First-principles data

| compound | symmetry | functional | remark | energy of mixing from Ti2N2O and Ti2N2S in the Cmc21 structure [meV/atom] |
|---|---|---|---|---|
| Ti$_4$N$_4$SO | Cm | HSE06 | doubtful: it includes the strain energy of another functional's geometry | 3.547 |